DFT results

Within r2SCAN+rVV10, a substrate-free HfO2 film with a thickness of 8 cation layers, cut parallel to the (011) plane of the polar Pca21 crystal (37 Å² surface cell with 3 O chemisorbed on each side in a peroxide configuration, polar along [001]) (remark: not checked against measurements) is found to have a percent change in the distance between cation planes 1 and 2 with respect to the bulk (counting from the positively polarized surface) of -8.3 %, a percent change in the distance between cation planes 2 and 3 with respect to the bulk (counting from the positively polarized surface) of 5.3 %, a percent change in the distance between cation planes 3 and 4 with respect to the bulk (counting from the positively polarized surface) of -0.8 %, a percent change in the distance between cation planes 4 and 5 with respect to the bulk (counting from the positively polarized surface) of 2.1 %, a percent change in the distance between cation planes 5 and 6 with respect to the bulk (counting from the positively polarized surface) of -0.9 % and a percent change in the distance between cation planes 6 and 7 with respect to the bulk (counting from the positively polarized surface) of 8.7 %.
Within r2SCAN+rVV10, a freestanding ZrO2 membrane with (001) faces and 12 cation layers, derived from the monoclinic P21/c polymorph (no adsorbates) (remark: this method missed its lab check) is found to have a cation layer 1–2 spacing change vs. bulk (layer 1 at surface, avg. of both sides) of 1.7 %, a cation layer 2–3 spacing change vs. bulk (layer 1 at surface, avg. of both sides) of 1.2 %, a cation layer 3–4 spacing change vs. bulk (layer 1 at surface, avg. of both sides) of 0.7 %, a cation layer 4–5 spacing change vs. bulk (layer 1 at surface, avg. of both sides) of 0.5 %, a cation layer 5–6 spacing change vs. bulk (layer 1 at surface, avg. of both sides) of 0.3 % and a cation layer 6–7 spacing change vs. bulk (layer 1 at surface, avg. of both sides) of 0.2 %.
Within r2SCAN+rVV10, a freestanding (112)-oriented tetragonal Hf0.5Zr0.5O2 (P42/nmc) thin film with a thickness of 8 cation layers (Miller indices referred to a 3.6 × 3.6 × 5.2 Å cell, alternating Hf and Zr planes, 1 O replaced by NH per 37 Å² cell on each surface) (remark: not checked against measurements; it may have no barrier to the lower form; sensitive to the arrangement of H; only metastable) is found to have a cation interlayer relaxation Δd_1,2 vs. bulk (counted from the higher-E_vac surface) of -14.8 %, a cation interlayer relaxation Δd_2,3 vs. bulk (counted from the higher-E_vac surface) of 7.9 %, a cation interlayer relaxation Δd_3,4 vs. bulk (counted from the higher-E_vac surface) of -1.2 %, a cation interlayer relaxation Δd_4,5 vs. bulk (counted from the higher-E_vac surface) of -0.1 %, a cation interlayer relaxation Δd_5,6 vs. bulk (counted from the higher-E_vac surface) of 0.9 % and a cation interlayer relaxation Δd_6,7 vs. bulk (counted from the higher-E_vac surface) of 4.2 %.